hybrid DFT (HSE06) predicts that CdCu2BS3Br (Pmn21) (remark: with a line 85% as strong at 840 cm⁻¹) has a frequency of the strongest infrared line in HSE06 of 762 cm⁻¹.
hybrid DFT (HSE06) gives V2Ni3O8 (Cmce) (remark: with a line 85% as strong at 661 cm⁻¹) a frequency of the strongest infrared line in HSE06 of 807 cm⁻¹.